First-principles data

transition-state theory on r2SCAN+rVV10 predicts that the reaction MeSH → CH3S* + H* (by C-H scission; MeSH = methanethiol) on pristine Mo(110) (1.12 nm² cell, gas at 10 Pa) (remark: this method missed its lab check on sticking probabilities; with estimated vibrations) has a log10 of the first-order pre-exponential factor for reaction of the adsorbed species in s⁻¹ at 250 °C of 13.8 and a log k (base 10, k in s⁻¹) for the surface reaction from the adsorbed state at 250 °C of 7.1.

ωB97X-D3(BJ) gives gaseous SnMe3(OSiH3)⁻ (doublet, anion of: trimethyl(siloxo)tin) (remark: the ion is at best metastable) a shortest Sn–C bond length (central atom to ligand) of 2.171 Å, a longest centre–ligand distance r_max(Sn–C) of 2.267 Å, a Sn–O distance of 2.219 Å, a smallest angle between two Sn–C bonds at the same Sn atom of 97 degrees, a maximum C-Sn-C angle of 103 degrees and a smallest carbon–tin–oxygen angle of 91 degrees.

PBEsol ΔSCF on r2SCAN+rVV10 geometries gives a C atom (bonded to 2 C and N, and to Ru of the surface; C-C 1.42 to 1.44 Å, C-N 1.42 Å, C-surface Ru 2.35 Å) of intact adsorbed benzotriazole on bare Ru(0001) (coverage 0.99 per nm²) (remark: its lab check passed, but had no case like this) a C 1s core-level binding energy (CLBE, Fermi-level reference, aligned to one measured peak) of 285.64 eV.

rev-vdW-DF2 predicts that an ordered monolayer of the phosphonic acid C10H6F17O3P (R-PO(OH)2 → RPO3* + H2, R = 1H,1H,2H,2H-perfluorodecyl) on clean copper (111) surface (3.64 molecules per nm², 2 per cell) (remark: this kind of calculation missed its lab check) has a d_SAM (top uncoated-surface atom to top adsorbate atom, excl. H) of 15.3 Å.

r2SCAN-D4/SMD//B3LYP-D4 with 12 explicit outer waters predicts that ligand exchange between [SiO(OH)3]⁻ and C4H6O5 yielding [Si(C4H4O5)(OH)3]⁻ and H2O in aqueous solution (ligand, in any protonation state: L-malate) (remark: not checked against measurements, and ωB97M-V/SMD's mean absolute error on binding constants is 1.8 log units) has a log K value for the reaction at 25 °C of 2.8.

PBEsol + Boltzmann transport predicts that cubic OsAl intermetallic in Pm-3m, cubic (remark: the same calculation in r2SCAN missed its lab check) has an electron mean free path λ at 295 K, from the ρλ product and the phonon-limited resistivity of 8.94 nm and a current-weighted electron mean free path at 295 K of 9.46 nm.

transition-state theory on HSE06-D3(BJ)//r2SCAN+rVV10 gives the reaction Si-H* + Mo(PhEt)2 → Si-Mo(PhEt)(PhEt·H)* (Mo(PhEt)2 = bis(ethylbenzene)molybdenum) on Si(100)-2×1:H, with a single H on every dimer atom (1.18 nm² cell, gas at 10 Pa) (remark: r2SCAN+rVV10 missed its lab check on sticking probabilities; a lower path may exist; a structure isn't fully relaxed; an electron probably moves on adsorption; crowded by its periodic images; the product can fall back, so it assumes a further step that takes 1 s; the saddle may be that of another motion) a log10(r_net / s⁻¹) per site at 150 °C, competing reactions neglected of -14.6, a log10(r_net / s⁻¹) per site at 250 °C, competing reactions neglected of -14.7, a log10(r_net / s⁻¹) per site at 350 °C, competing reactions neglected of -14.7 and a log10(r_net / s⁻¹) per site at 450 °C, competing reactions neglected of -14.7.

DD-r2SCAN + one-dimensional multiphonon theory with HSE06 coupling predicts that Cr_{Ge} in germanium (net spin 2 μB at charge 0 and 3 μB at charge -1) (remark: may be a broken-symmetry spin state; the carrier changes its orbital on the way; from an extrapolated curve; other routes probably dominate; such values missed their lab check badly, and real capture can be far faster) has a σn(T = 300 K) for direct multiphonon capture of an electron at a defect of charge 0 of 3.7e-17 cm².

rev-vdW-DF2//r2SCAN+rVV10 gives the reaction O-H* + SiMe3(NMe2) → O-SiMe3* + HNMe2 (first ligand exchange) on α-quartz SiO2(10-10) with 7.6 vicinal silanols per nm² (1.31 nm² cell) (remark: r2SCAN+rVV10 missed its lab check on barriers; a barrierless path may exist; a higher saddle may lie on the way; a lower path may exist; other bonds change too; the saddle covers only a later part of the step) a backward barrier from the adsorbed products of 1.73 eV and a max(Ej − Ei) over all states i and later states j of the reaction path, including the desorbed state of 1.02 eV.

r2SCAN + spin-orbit coupling + Boltzmann transport with a constant relaxation time predicts that hexagonal scandium rhodium phosphide (ScRh6P4) in P-6, hexagonal (r2SCAN structure) (remark: the same calculation in r2SCAN missed its lab check on Hall coefficients for a constant mean free path; so anisotropic that a polycrystal's value can lie far from the mean) has an ordinary RH (B ∥ a, B → 0, 295 K) of -9.15 ×10⁻¹⁰ m³/C, an ordinary part of the weak-field Hall coefficient at 295 K for H//c (RH < 0 if electron-like) of -5.21 ×10⁻¹⁰ m³/C and a directional mean of the ordinary Hall coefficient for ωcτ ≪ 1 at 295 K (RH < 0 for electrons) of -7.84 ×10⁻¹⁰ m³/C.

HSE06 on r2SCAN geometries gives a Ga atom (bonded to 4 O; 3.91 Å from the defect) at interstitial H (charge -1; as a hydroxyl; nearest metals Ga at 2.0 Å, Ga at 2.5 Å, Ga at 2.5 Å, Ga at 3.1 Å and Ga at 3.7 Å) in amorphous Ga2O3 (remark: such values missed their lab check; a learned potential made the glass; metals trap two of the electrons, and in HSE06 such forms are almost never as stable as charge +1) a ⁷¹Ga C_Q of -20.1 MHz.

binary-encounter-Bethe (BEB) theory on Hartree-Fock orbitals with an ωB97M-V threshold gives gaseous PH(CF3) (name: hydrido(trifluoromethyl)phosphorus) (remark: not checked against measurements) a peak value of the total electron ionisation cross-section Q_ion of 7.44 Å² and an electron impact energy at maximum σ_ion of 97 eV.

DD-r2SCAN predicts that Ru_{Zr} in monoclinic zirconium oxide (net spin 1 μB at charge -3 and 0 μB at charge -4, in a metastable form at charge -3) (remark: one charge is never the lowest (negative U); a lower electronic state was found; the carrier changes its orbital on the way; one vibration describes it poorly; the host also self-traps holes; such barriers missed their lab check, and real ones can be far lower) has a Marcus barrier for valence-band hole capture by the -4 charge state of 1.75 eV.

scalar-relativistic LDA predicts that an isolated system of one neutral tungsten atom and one neutral gold atom (lowest electronic state found, relative to the separate atoms) (remark: not checked against measurements) has an interatomic potential at 0.45 Å of 7675.6 eV, an interatomic potential at 0.5 Å of 5376.1 eV, an interatomic potential at 0.6 Å of 2731.5 eV, an interatomic potential at 0.7 Å of 1501.1 eV, an interatomic potential at 0.8 Å of 860.6 eV and an interatomic potential at 0.9 Å of 508.4 eV.

rev-vdW-DF2 on r2SCAN+rVV10 geometries predicts that one H2O molecule in BPSG (Si28B6P4O75 model, Si:B:P = 14:3:2) (at one cell's lowest site, centred 1.93 Å from the nearest atom of the undisturbed glass, closest contact H to O 1.36 Å) (remark: not checked against measurements; the glass is a bond-switching model) has an E_sol (vs. free gas, < 0 if bound) of -0.55 eV.

PBE0-D3(BJ)//ωB97X-D3(BJ) gives the gas-phase ion-pair formation e⁻ + AlMe(iPr) → Al(iPr)⁺ + CH3⁻ + e⁻ (remark: not checked against measurements) a thermochemical reaction threshold ΔE(0 K) of 9.13 eV.